Simulation summary

When AuAl (space group P21/m) is calculated with r²SCAN, the average distance from Au to its 6 nearest neighbors is 2.659 angstrom.